[PBEsol+U] ordered Hf0.5Zr0.5Mo2O8 (Pm) (remark: doubtful: it includes the strain energy of another functional's geometry): energy of mixing from ZrMo2O8 and HfMo2O8 in the Pmn21 structure = 0.067 meV/atom